Computed values

Q: What does ωB97M-V//ωB97X-D3(BJ) give for the gas-phase dissociation SiH2(iPr)⁺ → SiH2⁺ + iPr (remark: not checked against measurements)?
A: The ΔE_diss(0 K) is 4.54 eV.